Computed values

crystal & symmetry & case & functional & remark & smallest-magnitude principal component of A(²⁷Al) [MHz] & intermediate-magnitude principal value of the ²⁷Al hyperfine tensor [MHz] & ²⁷Al principal hyperfine constant A$_{ii}$ (largest in magnitude) [MHz] \\
\hline
2H-AlN & - & defect pair of Ga incorporated on the Al sublattice and the N vacancy, charge +2, spin 1/2, about Cs symmetry, nucleus: Al with 3 N at 1.82 Å, 3.63 Å from the atom with the most spin & hybrid DFT (HSE06) & the isotropic part lacks core polarization & -2.84 & -9.39 & -9.39 \\
alpha-Al2O3 & R-3c & Ca on Al's site next to Hf on Al's site, charge +2, spin 1, about C1 symmetry, nucleus: Al with 6 O at 1.79 to 2.16 Å, 5.86 Å from the atom with the most spin & hybrid DFT (HSE06) & the isotropic part lacks core polarization & -11.5 & -12.1 & -12.4 \\
C & Fd-3m & Al on C's site next to Sn on C's site, charge 0, spin 1/2, about Cs symmetry, nucleus: Al with 9 C at 1.76 to 2.25 Å and 1 Sn at 2.32 Å, part of the defect, 1.76 Å from the atom with the most spin & hybrid DFT (HSE06) & the isotropic part lacks core polarization & -36.8 & -61.3 & -62.9 \\